First-principles data

Task: estimate the B3LYP-D4/C-PCM with no outer waters result for aqueous [Mn(HO2)2(H2O2)(OH)(H2O)2] (octahedral, quintet, ligand bound by 2 O and 1 OH, protonated at O ×3 and coordinated O; ligand, in any protonation state: peroxide).
Answer: highest harmonic vibrational frequency 3833 1/cm

Q: What does optB88-vdW//r2SCAN+rVV10 give for the reaction [C2H3O2]* + Ru(acac)3 → acac* + [C2H3O2]Ru(acac)2 (Ru(acac)3 = tris(acetylacetonato)ruthenium) at a full inhibitor layer of acetic acid (bound by AcOH + OH* → C2H3O2* + H2O; 0.7 per nm²) on methylated a-SiO2 slab modeling SiOCH, bearing 2.8 Si-CH3 groups and 1.4 OH groups per nm² (1.45 nm² supercell) (remark: not checked against measurements; a higher saddle may lie on the way; an unconfirmed saddle; crowded by its periodic images; one patch of a glass that a learned potential made; the slab may have a lower form)?
A: The barrier height measured from the adsorbed state is 2.50 eV.

Task: estimate the harmonic transition-state theory on RPBE//rev-vdW-DF2 result for CHCHCHCHCCH* → CHCCHCHCCH* + H* on Mo(111).
Answer: log10 of the forward rate constant in s⁻¹ at 200 °C 9.9, log10 of the forward rate constant in s⁻¹ at 300 °C 10.4, log10 of the forward rate constant in s⁻¹ at 400 °C 10.8 and log10 kb (s⁻¹ per site, unit coverages) at 300 °C 2.0

Task: estimate the rev-vdW-DF2//r2SCAN+rVV10 result for the etch step *Al + *H → AlH(g) (the Al is an adatom, and takes H from the terrace) on Al(111) with 0.9×10¹⁴ cm⁻² H adsorbed on the terrace (1.10 nm² surface cell) (remark: not checked against measurements).
Answer: ΔE to the separated products 1.61 eV, reaction energy excluding product desorption -0.34 eV and product desorption energy 1.95 eV

Task: estimate the rev-vdW-DF2 result for the reaction N(CH3)2* + NH3* → HN(CH3)2* + NH2* on N/Ti-terminated TiN(100) (remark: not checked against measurements).
Answer: energy change of the surface reaction, each species adsorbed on its own 0.13 eV

Q: What does LDA + Landauer transport give for Mn at the Σ11 STGB (boundary plane (113), tilt axis [1-10]) in fcc Ir (replacing Ir, 8.16 solute atoms per nm²) (remark: the same calculation in r2SCAN missed its lab check on pure metals' clean boundaries; what a magnetic solute adds depends strongly on the functional; may not be converged)?
A: The spin-up specific resistance is 0.717 fΩ m² and the specific resistance for spin-down electrons is 1.28 fΩ m².

Q: What does PBEsol (partly with r2SCAN force constants) + T-matrix and Boltzmann transport give for W at the C position (W_{C}) in 3C-carborundum (space group F-43m) (q = +4, W relaxed into a vacancy–W_i-like complex, phonon–electron scattering omitted, n_def = 1 × 10^20 cm^-3) (remark: the same calculation in r2SCAN missed its lab check on dopants that give free carriers; the defect's scattering is probably a little low; may not be converged in the phonon mesh)?
A: The lattice thermal conductivity at 300 K with a boundary scattering length of 20 nm is 22.0 W/(m·K), the lattice thermal conductivity at 300 K with a boundary scattering length of 100 nm is 36.4 W/(m·K) and the lattice thermal conductivity at 300 K with a boundary scattering length of 1000 nm is 47.4 W/(m·K).

Task: estimate the optB88-vdW//PBE0-D3(BJ) result for the gas-phase reaction Al(iPr-amd)(C2H5)2 → Al(CH3CH(CH3)NC(CH2)NCH(CH3)CH3)(C2H5) + C2H6 (iPr-amd: N,N'-diisopropylacetamidinate) (remark: the same calculation in ωB97M-V missed its lab check on main-group barriers).
Answer: enthalpy of activation at 298 K for a single step 236.4 kJ mol⁻¹

Q: What does G0W0@r2SCAN + r2SCAN relaxation energies give for interstitial H in diamond cubic Si (space group Fd-3m) (remark: not converged with the cell's size; not checked against measurements)?
A: The E(1+/1−) - E_VBM is 0.93 eV.

Q: What does B2GP-PLYP-D3(BJ)//ωB97X-D3(BJ) give for the gas-phase dissociative ionization e⁻ + InCl2(OH2) → InCl2⁺ + H2O + 2 e⁻ (remark: not checked against measurements)?
A: The reaction threshold energy from thermochemistry at 0 K is 8.72 eV.

Q: What does r2SCAN+rVV10 give for atomic O adsorbed on diamond(100)-(2×1), with one H on each dimer atom (coverage 0.99 per nm², reacted: OH (with H from the surface, on C)) (remark: not checked against measurements)?
A: The ΔE_ads, reactive, from the gas phase (exothermic < 0) is -4.53 eV and the reactive adsorption energy (against half a free O2 molecule) is -1.70 eV.

Task: estimate the PBEsol on rescaled r2SCAN geometries result for a freestanding 3.02 nm thick membrane with (0001) surface orientation, made of molybdenum monophosphide (MoP) (space group P-6m2) (atomic layers: 19, termination: P on both faces).
Answer: g(EF), electronic density of states per atom at the Fermi level 0.466 states/(eV atom)